crystal & space group & theory & result \\
\hline
PdHgNa2F8 & P2/m & DFT (r2SCAN) & me* 8.20 m_0 \\
GaInMgY & Pmmm & DFT (r2SCAN) & average net Bader charge per Y atom 1.39 e; average net Bader charge per Mg atom 1.36 e; average net Bader charge per In atom -1.35 e; average net Bader charge per Ga atom -1.39 e \\
AuLi2Rb3F9 & P-3m1 & DFT (r2SCAN) & average QTAIM atomic volume of Rb 23.5 Å3; average QTAIM atomic volume of Li 3.3 Å3; average QTAIM atomic volume of Au 12.7 Å3; average QTAIM atomic volume of F 15.3 Å3 \\
AlGaNi4Hf2 & P-3m1 & DFT (r2SCAN) & DOS at EF 0.58 per eV per atom \\